Simulation summary

rigid-ion Morse (force field) predicts that BST50 (R3m) (remark: doubtful) has an ω<sub>max</sub>(Γ) of the simulation cell of 808.3 cm-1.

MACE-MPA-0 (machine-learned potential) predicts that Pb4Se3S (Pm-3m) has an ω<sub>max</sub>(Γ) of the simulation cell of 86.60 cm-1.

MACE-MPA-0 (machine-learned potential) predicts that N5 Ni1 Sc1 V3 (Amm2) has an ω<sub>max</sub>(Γ) of the simulation cell of 779.5 cm-1.

PET-OMat-S (machine-learned potential) predicts that gallium phosphide has an ω<sub>max</sub>(Γ) of the simulation cell of 349.1 cm-1.

PBE predicts that Hf1 O6 Sr2 Ti1 (I4/m) has an ω<sub>max</sub>(Γ) of the simulation cell of 796.2 cm-1.

PET-OMat-S+D3(BJ) (machine-learned potential) gives Al1 In1 N4 Sc1 Y1 (Pmm2) an ω<sub>max</sub>(Γ) of the simulation cell of 655.7 cm-1.

AM05 predicts that zinc selenide has an ω<sub>max</sub>(Γ) of the simulation cell of 211.8 cm-1.

r²SCAN+rVV10 predicts that Al1 B1 N2 (Amm2) has an ω<sub>max</sub>(Γ) of the simulation cell of 1335 cm-1.

PET-MAD-S 1.6 (machine-learned potential) predicts that Bi1 Ge2 Sb1 Se5 (Cm) has an ω<sub>max</sub>(Γ) of the simulation cell of 199.6 cm-1.

PBE gives Pb2 S1 Se1 (P4/mmm) an ω<sub>max</sub>(Γ) of the simulation cell of 94.98 cm-1.

PBEsol gives Al2 As6 Ga3 In1 (Cm) an ω<sub>max</sub>(Γ) of the simulation cell of 358.1 cm-1 and a mixing enthalpy with respect to R3m InGaAs<sub>2</sub> and R3m AlGaAs<sub>2</sub> of -2.228 meV atom⁻¹.

CHGNet 0.3.0 (machine-learned potential) gives zincblende SiGe an ω<sub>max</sub>(Γ) of the simulation cell of 238.6 cm-1 and a mixing enthalpy (reference states: Ge and Si, both in space group Fd-3m) of -28.43 meV atom⁻¹.

SevenNet-l3i5 (machine-learned potential) gives SnPbS2 (P4/mmm) an ω<sub>max</sub>(Γ) of the simulation cell of 118.6 cm-1.

PET-OMat-S (machine-learned potential) gives a two-dimensional (2D) nanosheet of Al1 B3 N4 an ω<sub>max</sub>(Γ) of the simulation cell of 1263 cm-1.

MACE-MPA-0 (machine-learned potential) predicts that SnSiO4 (Pmmm) has an ω<sub>max</sub>(Γ) of the simulation cell of 875.4 cm-1.

PBE predicts that Ag1 Na1 O6 Ti1 W1 (R3) has an ω<sub>max</sub>(Γ) of the simulation cell of 888.3 cm-1, a mixing enthalpy with respect to R3 Na<sub>2</sub>TiWO<sub>6</sub> and R3 Ag<sub>2</sub>TiWO<sub>6</sub> of 0.208 meV atom⁻¹, an arithmetic mean of the Voigt and Reuss shear moduli of 28.94 GPa, a Young's modulus (Voigt–Reuss–Hill average) of 80.10 GPa, an elastic stiffness c11 of 195.7 GPa and an elastic stiffness c12 of 96.16 GPa.